DFT results

Ti2Zr3 (C2/c)
functional: r²SCAN
bulk modulus B0: 101 GPa

Al6Sr13Ge8O (C2/m)
functional: r²SCAN
N_4d(EF) of Sr in states/(eV·Sr atom): 0.22
N_3p(EF) of Al in states/(eV·Al atom): 0.28
N_4s(EF) of Ge in states/(eV·Ge atom): 0.003
N_4p(EF) of Ge in states/(eV·Ge atom): 0.18
N_2p(EF) of O in states/(eV·O atom): 0.019

VLa3O6 (Cmc21)
functional: r2SCAN+U
electron occupation of the 2p subshell per oxygen atom: 4.8
barycentre of the filled part of the O 2p band referenced to the valence band edge Ev: -3.98 eV

La3SbPO (P21/m)
functional: r2SCAN+rVV10
N_5d(EF) of La in states/(eV·La atom): 0.62
N_4f(EF) of La in states/(eV·La atom): 0.057
N_5s(EF) of Sb in states/(eV·Sb atom): 0.004
N_5p(EF) of Sb in states/(eV·Sb atom): 0.090
N_3p(EF) of P in states/(eV·P atom): 0.051
N_2p(EF) of O in states/(eV·O atom): 0.044

Mg3Ge2 (P43212)
functional: r²SCAN
interband imaginary permittivity ε″ at 0.5 eV: 28
interband imaginary permittivity ε″ at 0.75 eV: 39
interband imaginary permittivity ε″ at 1 eV: 60
interband imaginary permittivity ε″ at 1.25 eV: 63
interband imaginary permittivity ε″ at 1.5 eV: 40
interband imaginary permittivity ε″ at 2 eV: 32

Al2Cu9Nd (I41/amd)
functional: r²SCAN
interband imaginary permittivity ε″ at 0.5 eV: 176
interband imaginary permittivity ε″ at 0.75 eV: 72
interband imaginary permittivity ε″ at 1 eV: 43
interband imaginary permittivity ε″ at 1.25 eV: 22
interband imaginary permittivity ε″ at 1.5 eV: 13
interband imaginary permittivity ε″ at 2 eV: 8.9

TaPdNiTe3 (P21/m)
functional: r2SCAN+rVV10
V/N: 23.8 Å³ per atom

Y2Cu3Ga5 (Ibam)
functional: r²SCAN
interband imaginary permittivity ε″ at 0.5 eV: 65
interband imaginary permittivity ε″ at 0.75 eV: 37
interband imaginary permittivity ε″ at 1 eV: 24
interband imaginary permittivity ε″ at 1.25 eV: 20
interband imaginary permittivity ε″ at 1.5 eV: 17
interband imaginary permittivity ε″ at 2 eV: 15

Au3Tb3Sb4 (I-43d)
functional: r²SCAN
minimum Au–Sb interatomic distance: 2.79 Å
minimum Tb–Au interatomic distance: 3.03 Å

Al7Ag5 (Pm)
functional: r²SCAN
interband imaginary permittivity ε″ at 0.5 eV: 153
interband imaginary permittivity ε″ at 0.75 eV: 86
interband imaginary permittivity ε″ at 1 eV: 55
interband imaginary permittivity ε″ at 1.25 eV: 38
interband imaginary permittivity ε″ at 1.5 eV: 28
interband imaginary permittivity ε″ at 2 eV: 22

Sn2Al3CuSc3 (P-62m)
functional: r²SCAN
remark: metallic, and in good metals electrons carry most of the heat
Pugh's ductility index (B/G): 1.71
longitudinal wave velocity: 5.59 km s⁻¹
transverse elastic wave velocity vt: 3.20 km s⁻¹
average elastic wave velocity vm: 3.56 km s⁻¹
Debye temperature (ΘD): 395 K
theoretical minimum κL: 0.93 W/m-K

Ba3YMo2O9 (Cm)
functional: r2SCAN+U
electron effective mass me* along the b direction: 4.0 m_0
conduction-band effective mass at 3° from the normal to the (001) plane: 5.4 m_0
electron effective mass at 3° from the a axis: 24 m_0